Computed values

monoclinic NbNa₃Br₇ in #8 by r2SCAN+rVV10 shifted to the HSE06 gap → refractive index extrapolated to infinite wavelength 1.84, electronic contribution to the dielectric constant 3.37, n(589 nm) 1.88, Δn (long-wavelength limit) 0.068, Δn(589 nm) 0.082, absorption threshold for vertical transitions at α = 1 μm⁻¹ 1.67 eV